DFT results

* Mg2InIrO6 in R3, rhombohedral: DFT-r2SCAN shear modulus 77.4 GPa, Young's modulus 202 GPa, Poisson ratio 0.30, density 6.79 g/cm³, hydrostatic bulk modulus 170 GPa, universal anisotropy index 0.03
* Ba2LuSbO6 in Fm-3m, cubic: DFT-r2SCAN shear modulus 94.2 GPa, Young's modulus 234 GPa, Poisson ratio 0.24, density 7.57 g/cm³, hydrostatic bulk modulus 149 GPa, universal anisotropy index 0.05
* Sr4MnTi3O12 in Im-3m, cubic: r2SCAN+U shear modulus 124 GPa, Young's modulus 306 GPa, Poisson ratio 0.23, density 5.26 g/cm³, hydrostatic bulk modulus 189 GPa, universal anisotropy index 0.00
* Ru2ZnP in Cmcm, orthorhombic: DFT-r2SCAN shear modulus 79.6 GPa, Young's modulus 212 GPa, Poisson ratio 0.33, density 9.18 g/cm³, hydrostatic bulk modulus 205 GPa, universal anisotropy index 0.62
* Bi2MnTe4 in C2/m, monoclinic: r2SCAN+rVV10 shear modulus 14.0 GPa, Young's modulus 36.6 GPa, Poisson ratio 0.30, density 7.25 g/cm³, hydrostatic bulk modulus 30.4 GPa, universal anisotropy index 2.9
* HfTaN2 in Pbcm: DFT-r2SCAN shear modulus 185 GPa, Young's modulus 464 GPa, Poisson ratio 0.25, density 14.5 g/cm³, hydrostatic bulk modulus 312 GPa, universal anisotropy index 0.17
* HfMnAl in Imma, orthorhombic: DFT-r2SCAN shear modulus 87.3 GPa, Young's modulus 206 GPa, Poisson ratio 0.18, density 8.64 g/cm³, hydrostatic bulk modulus 108 GPa, universal anisotropy index 0.06
* Mg2Rh4InSn in P4/mmm, tetragonal: DFT-r2SCAN shear modulus 86.0 GPa, Young's modulus 219 GPa, Poisson ratio 0.27, density 9.28 g/cm³, hydrostatic bulk modulus 160 GPa, universal anisotropy index 0.12
* HfTiZnN in Cmcm, orthorhombic: DFT-r2SCAN shear modulus 114 GPa, Young's modulus 280 GPa, Poisson ratio 0.22, density 9.30 g/cm³, hydrostatic bulk modulus 168 GPa, universal anisotropy index 0.12
* Al2GeO4(OH)2 in C2/c, monoclinic: DFT-r2SCAN shear modulus 79.7 GPa, Young's modulus 198 GPa, Poisson ratio 0.24, density 3.81 g/cm³, hydrostatic bulk modulus 125 GPa, universal anisotropy index 0.64
* Ti3Mn4Si4 in Immm: DFT-r2SCAN shear modulus 90.5 GPa, Young's modulus 224 GPa, Poisson ratio 0.24, density 5.22 g/cm³, hydrostatic bulk modulus 141 GPa, universal anisotropy index 0.42
* ordered CaSe0.5S0.5 in P4/mmm, tetragonal: DFT-r2SCAN shear modulus 39.3 GPa, Young's modulus 95.7 GPa, Poisson ratio 0.22, density 3.22 g/cm³, hydrostatic bulk modulus 56.2 GPa, universal anisotropy index 0.26